{"formula": "cubic nickel iodine boracite (Ni3B7O13I)", "xc": "r2SCAN+U", "distance to the next valence band of its spin [eV]": 0.00}
{"formula": "Y5Pd2Al4", "sg": "Pbam", "xc": "r2SCAN meta-GGA", "permittivity at 633 nm (ε1)": -0.54, "permittivity at 633 nm (ε2)": 20}
{"formula": "monoclinic actinium manganese nitride Ac2MnN4", "sg": "P21/m", "xc": "r2SCAN meta-GGA", "states at Fermi level with spin-orbit coupling [per eV per atom]": 0.35}
{"formula": "rhombohedral silver tin telluride Ag12SnTe7", "sg": "R-3", "xc": "r2SCAN+rVV10", "volume [Å³/atom]": 24.2}